First-principles data

At the DFT-r2SCAN level, Nb₃Ti (space group Fm-3m) shows a formation energy of 0.04 eV/atom.

According to DFT-r2SCAN, AuPtW (space group P4/nmm) has a unscreened plasma energy of free electrons of 5.68 eV, a least unscreened plasma energy over polarisations of 3.75 eV, a plasmonic quality −ε1/ε2 at 633 nm of 0.40, a sunlight absorbed by an opaque piece of 34 %, a daylight through a 10 nm film of 17 % and a width of hyperbolic range of 0.00 eV.

According to DFT-r2SCAN, Ni₆WZn (space group P4/mmm) has a shear modulus of 111 GPa, a Young's modulus of 286 GPa, a Poisson ratio of 0.29, a density of 11.1 g/cm³, a hydrostatic bulk modulus of 228 GPa and a universal anisotropy index of 0.65.

According to DFT-r2SCAN, WMoRh2 (space group Pmm2) has a permittivity at 633 nm (ε1) of 8.4 and a permittivity at 633 nm (ε2) of 28.

According to r2SCAN+U+rVV10, BiCl₈Co₂Cs (space group R-3) has a nearest neighbours (Co–Cl) of 2.20 Å, a nearest neighbours (Bi–Cl) of 2.72 Å and a nearest neighbours (Cs–Cl) of 3.67 Å.

At the DFT-r2SCAN level, FeCo5Ga6 (space group Immm) shows a magnetic moment of 0.00 μB/atom.

At the r2SCAN+U level, Ba₂MoNdO₆ (space group P-1) shows an electron mass (at 39° from the normal to the bc plane) of 0.63 m_e, an electron mass (at 24° from the normal to the ab plane) of 0.65 m_e and an electron mass (at 44° from b) of 41 m_e.

At the r2SCAN+U level, BiCr2TiO8 (space group Cmmm) shows an interband ε2 (3 eV) of 3.1 and an interband ε2 (5 eV) of 5.6.

At the DFT-r2SCAN level, Ag₂In₂La (space group I4/mmm) shows a permittivity at 633 nm (ε1) of -5.0 and a permittivity at 633 nm (ε2) of 12.

According to r2SCAN+rVV10, CuAu2F8 (space group P-1) has a magnetisation of 0.080 T.

At the DFT-r2SCAN level, Ni8RuS8 (space group Fm-3m) shows an interband ε2 (3 eV) of 8.6 and an interband ε2 (5 eV) of 3.9.

According to DFT-r2SCAN, Nb2NiRuSn2 (space group I-42d) has a volume of 18.7 Å³/atom.

At the DFT-r2SCAN level, CaIr₃Si₇ (space group R-3c) shows a unscreened plasma energy of free electrons of 2.52 eV, a least unscreened plasma energy over polarisations of 2.07 eV, a lowest plasmon of 20.48 eV, a sunlight absorbed by an opaque piece of 57 %, a daylight through a 10 nm film of 29 % and a width of hyperbolic range of 0.00 eV.

At the DFT-r2SCAN level, Mg₃Rh₄Zr (space group P4/mmm) shows an elastic constant (C11) of 241 GPa, an elastic constant (C12) of 89.8 GPa, an elastic constant (C13) of 98.9 GPa, an elastic constant (C33) of 221 GPa, an elastic constant (C44) of 74.9 GPa and an elastic constant (C66) of 68.0 GPa.

According to DFT-r2SCAN, Na2S5 (space group Pnma) has a bulk modulus of 20 GPa.

According to DFT-r2SCAN, Cr₂VW₃ (space group P4/mmm) (remark: metallic, and in good metals electrons carry most of the heat) has a bulk over shear modulus of 2.38, a longitudinal sound speed of 5.64 km/s, a transverse sound speed of 2.93 km/s, a mean sound speed of 3.28 km/s, a Debye temperature of 406 K and a minimum lattice thermal conductivity of 1.1 W/(m K).